Computed values

At the r2SCAN+rVV10 level, a (110) superlattice of rock-salt MgO and BeO (2 and 2 cation planes in turn, stress-free, space group P1, pseudocubic axes a ≤ b) (remark: not checked against measurements; the rock-salt cell is probably only metastable) shows a lattice constant a of 4.078 Å, a lattice constant b of 4.080 Å, a lattice constant c of 4.270 Å, a volume per formula unit of 17.69 Å³ and a largest deviation of a cell angle from 90° of 4.0 degrees.